First-principles data

compound; space group; theory; remark; highest-frequency Γ mode without LO–TO splitting [cm^-1]
Fe4Pd5; I4/mmm; PBEsol; without LO-TO splitting; 240